Computed values

compound, space group, case, functional, remark, result
pristine Mo(110) slab, -, "gain peak (mostly the umbrella of CH3 bonded to three Mo) in the infrared difference spectrum (after less before, reacting groups only, field normal to the surface, 20 cm-1 line width) of the step OMe* → O* + CH3* (earlier: OMe is adsorbed alone), simulation cell of 1.1 nm²", r2SCAN+rVV10, not checked against measurements; the product may have lower forms, "increase in IIR per cell, reported as one line of the same peak amplitude 9.7 km/mol"
aqueous cleavage of the Si-O bond of Si(SiH3)3-OH (a cluster model of silicon) by water (helped by H3PO4), -, "3 extra explicit H2O, [etchant] = 1 M, direct route, no adduct", ωB97M-V/C-PCM//B3LYP-D4, this method missed its lab check; the change with temperature is unreliable, log10 of the Eyring rate constant per bond (s⁻¹) at 80 °C and 1 M etchant -0.7; log10 of the Eyring rate constant per bond (s⁻¹) at 160 °C and 1 M etchant -0.1
O vacancy near the interface of amorphous Al2O3 on bixbyite In2O3(001), -, "a-Al2O3 side of interface 1, d = 5.2 Å", TASK, one site in one model; one charge is only metastable; the defect moves or rebonds away from this site; a lower structure may be missing; the same calculation in HSE06 missed its lab check, +2/+1 ionization level above the VBM of bixbyite In2O3 4.83 eV; +2/0 ionization level above the VBM of bixbyite In2O3 4.26 eV
Ni3Si, "Pm-3m, no. 221", "Br at an interstitial site (Br_{i}), most stable site, Br takes a site of Si and pushes that atom out, Br next to 10 Ni, one Si atom moved from its own site to a site of Ni, host Ni displaced off the lattice sites", DFT-r2SCAN, -, lowest of the three local vibrational mode energies of Br (host atoms fixed) 19 meV; intermediate ħω of the three localized Br modes in a rigid host lattice 21 meV; energy of the highest of the three local vibrational modes of Br in a frozen host lattice 30 meV
CH3CHC on Si/Ti-terminated Ti5Si3(0001), -, -, rev-vdW-DF2, the program warned about an electronic state, net adsorbate charge (Bader partitioning of the electron density) -1.50 e; ΔΦ upon adsorption (1 adsorbate per 1.44 nm²) -0.30 eV; largest harmonic frequency of the adsorbed species 3032 cm-1
surface reaction WF6_ad → WF5_ad + F_ad on Si-terminated WSi2(112) (tetragonal phase) in the presence of 6.4 coadsorbed Cl per nm², -, A = 1.24 nm², harmonic transition-state theory on optB88-vdW//rev-vdW-DF2, "the same calculation in rev-vdW-DF2 missed its lab check on clean surfaces' barriers; the layer has a lower arrangement that the search missed; the surface itself rearranges; may include a further rebuilding of the surface; may be too fast, as any rise to the separated fragments isn't counted", "common logarithm of the reaction probability per surface collision from the gas phase at 300 °C, layer blocking not included -4.7"
TiSi2, "Cmcm, no. 63", "dissolved In, chemical potentials bounded by the elemental phases or spontaneous vacancy formation, competing compounds not considered", optB86b-vdW on r2SCAN geometries, the same calculation in r2SCAN missed its lab check, "equilibrium activation energy Q for diffusion via Si vacancies in the Ti-rich limit, measured from its lowest-energy site 0.53 eV; Si-rich equilibrium activation enthalpy of diffusion via V_Si, with its most stable site as the zero of energy 1.38 eV"
clean Si(001)-2x1 with its in-plane lattice constant changed by +3.0%, -, "neutral In atom on Si's site, surface supercell of 2.51 nm²", r2SCAN+rVV10, "this method missed its lab check; a bare dimer is flat rather than buckled in some state; a structure isn't fully relaxed; on this stretched face a flat dimer may be lower; the reference has a trapped carrier, so it depends on that one's depth", "E_seg, 9th → 1st (outermost) layer (negative if favorable) -1.63 eV; E_seg, 9th → 3rd layer, between dimer rows (negative if favorable) -0.74 eV; energy of the atom in the fourth layer between the dimer rows relative to the ninth layer -0.50 eV; energy of the atom in the sixth layer relative to the ninth layer -0.16 eV"
Ta2O5 in non-crystalline form, -, "one Kr atom, at one cell's bottleneck, in a ring of 6 Ta and 6 O atoms, centred 1.67 Å from the nearest atom of the undisturbed glass, closest contact Kr to O 2.55 Å", r2SCAN on r2SCAN+rVV10 geometries, not checked against measurements; a learned potential made the glass; bonds of the glass change; the energy may include a settling of the glass, "activation energy for permeation, from the gas phase to the top of the easiest path through the glass 3.80 eV; Ea for diffusion (highest transition state on the easiest route through the glass vs. the most stable site) 2.90 eV"
W(100) slab with a single Ir-for-W substitution at 3.1 Å depth, -, -, r2SCAN+rVV10 on rescaled rev-vdW-DF2 geometries, the same calculation in rev-vdW-DF2 missed its lab check on pure metals, "substitution energy E_sub (Ir on the W site, elemental solid reference states) 1.05 eV; E_segr from a like site at 4.6 Å depth to this site (negative if exothermic) 0.52 eV"
"GaAlAs2:Mg (P-4m2, 12.5% of Al sites, [Mg] = 1.4×10²¹ cm⁻³)", -, "long-range-ordered alloy, regularly spaced neutral dopants, constrained to the pristine r2SCAN cell, no SO coupling", TASK on r2SCAN geometries, not checked against measurements, penetration of the Fermi level into the valence band 0.252 eV; EC − EF 2.212 eV
SiH3N(CH3)2 adsorbed on Si-terminated IrSi(011) (axes b < a < c) precovered with 2.5 CH2CHCH2 per nm², -, 1.57 nm² cell, r2SCAN+rVV10//rev-vdW-DF2, "the same calculation in rev-vdW-DF2 missed its lab check on clean surfaces; the layer rearranges into a higher form than its reference, and a lower one may exist; it may split as it lands", "adsorption energy, with more negative values meaning stronger binding -0.53 eV"
Al(CH3)3 adsorbed on Al-terminated RuAl(100) precovered with 2.5 Me-amd per nm², -, "1.61 nm² cell, Me-amd: N,N'-dimethylacetamidinate", RPBE//rev-vdW-DF2, the same calculation in rev-vdW-DF2 missed its lab check on clean surfaces, "adsorption energy, with more negative values meaning stronger binding 1.04 eV"
ZrN, "Fm-3m, no. 225", "(110)[1-10] shear with a fixed superimposed hydrostatic pressure of 8 GPa, other stresses relaxed to their hydrostatic values, stress and strain in excess of the hydrostatic preload", DFT-r2SCAN, not checked against measurements; approximate; only a few wavevectors were tested, soft-phonon-limited theoretical strength (true stress) 26.2 GPa; critical engineering shear strain γc for the first lattice instability 12.0 %
amorphous In-Ga-Zn oxide (In:Ga:Zn = 2:1:1), -, "O atom (bonded to 3 In and 1 Zn; to 4 In without the defect; 2.43 Å from the defect) at an O vacancy holding two H (charge 0; as two H on metals; the missing O was bonded to 3 In; nearest metals In at 1.9 Å, In at 2.1 Å, In at 2.3 Å, In at 3.1 Å and Ga at 3.4 Å)", LAK on r2SCAN geometries, such values missed their lab check; a learned potential made the glass, ¹⁷O quadrupole coupling C_Q (eQV_zz/h) 4.45 MHz
chlorine-assisted abstraction H2O* + Cl* → HCl* + OH* on Ru(0001) precovered with 5.9 Cl per nm², -, A = 1.02 nm², RPBE//rev-vdW-DF2, -, "activation barrier from reactants adsorbed at infinite separation 1.29 eV; Ea,rev (from separately adsorbed products) 0.02 eV"